First-principles data

NbRhPtZn intermetallic in I-4m2, no. 119 was studied in r2SCAN, where its atomic volume equals 14.9 Å3/atom.

Within r²SCAN+SOC, TaNbMo8 intermetallic in Cmmm, no. 65 ((001) in-plane biaxial strain of +1%) is found to have an atomic volume of 16.2 Å3/atom.

Within PBEsol, indium gallium phosphide (InGa3P4) in Pm, no. 6 (external pressure of 1.5 GPa) is found to have a lowest zone-center optical phonon frequency (negative if imaginary) of 53.22 cm-1.

Pt2CuAl3 in P4/mmm was studied in r²SCAN+SOC, where its atomic volume equals 13.9 Å3/atom.

Within rSCAN, magnesium gallium bismuth oxide (Mg2GaBiO6) in R3, no. 146 (remark: doubtful: it includes the strain energy of another functional's geometry) is found to have a formation enthalpy of -2.10 eV/atom.

Within LDA, Nb11Os in Immm (at 12 GPa) is found to have an atomic volume of 16.0 Å3/atom.

Within r2SCAN, lanthanum cobalt nickel oxide (La2CoNiO6) in R-3, no. 148 ([11-20], [1-100] shear strain component = +2.4%) is found to have a theoretical band gap of 0.39 eV.

copper zinc gallium telluride (CuZn2GaTe4) in I-42m, no. 121 ((100) plane strained biaxially by +1.6%, remaining dimensions unchanged) was studied in HSE06, where its average nearest-neighbour interatomic distance equals 2.653 Å, its minimum first-shell coordination distance d_min of Ga equals 2.665 Å and its largest Ga–ligand distance in the first coordination shell equals 2.665 Å.